Calculated properties

Crystal & System & Method & Remark & Result \\
\hline
adsorbed layer of CH3C on Al-terminated Al3Ti(110) & cell cross-section 1.4 nm^2 & optB88-vdW//rev-vdW-DF2 & not checked against measurements & mean formation energy per adsorbate (0.7 per nm², against CH4(g) and H2(g)) 1.82 eV; mean formation energy per adsorbate (2.9 per nm², against CH4(g) and H2(g)) 1.86 eV; mean formation energy per adsorbate (4.3 per nm², against CH4(g) and H2(g)) 1.92 eV; mean formation energy per adsorbate (5.0 per nm², against CH4(g) and H2(g)) 1.99 eV \\
an isolated pair of neutral C and Zr atoms & lowest electronic state found, positive if the Zr end is positive & scalar-relativistic r2SCAN & - & dipole moment (0.4 Å apart) 0.16 D; dipole moment (0.45 Å apart) 0.39 D; dipole moment (0.5 Å apart) 0.61 D; dipole moment (0.6 Å apart) 1.25 D; dipole moment (0.7 Å apart) -0.60 D; dipole moment (0.8 Å apart) 0.06 D \\
wurtzite ZnO with Be on 8.33% of the cation sites & (0001) film at +1% biaxial strain, one quasi-random Zn44Be4O48 cell & r2SCAN+rVV10 & not checked against measurements & electromechanical coupling kt² 10.0 % \\
non-crystalline In–Ga–Zn oxide with [In]:[Ga]:[Zn] = 5:1:3 & O atom (bonded to 3 In and 1 Zn; 2.69 Å from the defect) at an O vacancy holding one H (charge +1; as H on metal; the missing O was bonded to 3 In and 1 Zn; nearest metals In at 1.9 Å, In at 2.5 Å, In at 2.5 Å, Zn at 2.6 Å and In at 3.3 Å) & r²SCAN & not checked against measurements; a learned potential made the glass; includes a lasting rearrangement of the glass; without the cell's charged background, about 0.2 eV higher per unit of positive charge; with the core hole its sign may differ & initial-state O 1s binding-energy shift (relative to its element's mean in the defect-free film) 0.08 eV; initial-state O 1s binding-energy shift (relative to the same atom without the defect) -0.04 eV \\